First-principles data

| Formula | Space group | Theory | Remark | Result |
|---|---|---|---|---|
| ZnVZr2 | P4/mmm | MACE-MPA-0 (machine-learned potential) | - | C44 38.65 GPa; ν_VRH 0.326 |
| InHfTe2 | R-3m | SevenNet-l3i5 (machine-learned potential) | - | C44 2.32 GPa; ν_VRH 0.293 |
| Ru5Ir | P-62m | HSE06 | - | C44 214.9 GPa; ν_VRH 0.250; isotropic aggregate V_P 6.827 km s⁻¹; transverse elastic wave velocity in the polycrystal 3.943 km s⁻¹; Debye temperature (elastic) 550.0 K |
| HgZn4SSe4 | R3m | Stillinger-Weber (force field) | - | C44 25.15 GPa; ν_VRH 0.323; isotropic aggregate V_P 4.163 km s⁻¹; transverse elastic wave velocity in the polycrystal 2.130 km s⁻¹; Debye temperature (elastic) 249.2 K |
| ordered Hf0.5Zr0.5N | P63/mmc | PET-OMat-S (machine-learned potential) | - | C44 161.1 GPa; ν_VRH 0.225; isotropic aggregate V_P 6.591 km s⁻¹; transverse elastic wave velocity in the polycrystal 3.925 km s⁻¹; Debye temperature (elastic) 565.6 K |
| MgMn2Au3 | P4/mmm | SevenNet-l3i5 (machine-learned potential) | not the ground state; doubtful: it relaxed to a cell whose proportions differ from the given one's by over 8% | C44 31.55 GPa; ν_VRH 0.441 |
| HgAg2GeS4 | I-42m | PET-OMat-S (machine-learned potential) | - | C44 21.95 GPa; maximum zone-centre vibrational frequency of the computational cell 342.3 cm^-1; ν_VRH 0.357; isotropic aggregate V_P 3.713 km s⁻¹; transverse elastic wave velocity in the polycrystal 1.749 km s⁻¹; Debye temperature (elastic) 203.7 K |
| NiMoW2 | P4/mmm | PET-OMat-S (machine-learned potential) | - | C44 144.3 GPa; ν_VRH 0.382; isotropic aggregate V_P 4.872 km s⁻¹; transverse elastic wave velocity in the polycrystal 2.126 km s⁻¹; Debye temperature (elastic) 291.6 K |
| Pb2RuBaO6 | R-3 | SevenNet-l3i5 (machine-learned potential) | - | C44 28.52 GPa; ν_VRH 0.378; isotropic aggregate V_P 3.661 km s⁻¹; transverse elastic wave velocity in the polycrystal 1.622 km s⁻¹; Debye temperature (elastic) 212.9 K |
| RhTi6Te2 | P-62m | PET-OMat-S (machine-learned potential) | - | C44 52.84 GPa; ν_VRH 0.336; isotropic aggregate V_P 5.051 km s⁻¹; transverse elastic wave velocity in the polycrystal 2.513 km s⁻¹; Debye temperature (elastic) 320.0 K |
| Ga2Ir2La | I4/mmm | MACE-MPA-0 (machine-learned potential) | - | C44 46.50 GPa; ν_VRH 0.310; isotropic aggregate V_P 3.830 km s⁻¹; transverse elastic wave velocity in the polycrystal 2.009 km s⁻¹; Debye temperature (elastic) 249.6 K |
| GaPd2AgSr | I-4m2 | PET-OMAD-S (machine-learned potential) | - | C44 20.68 GPa; ν_VRH 0.399; isotropic aggregate V_P 3.663 km s⁻¹; transverse elastic wave velocity in the polycrystal 1.500 km s⁻¹; Debye temperature (elastic) 185.2 K |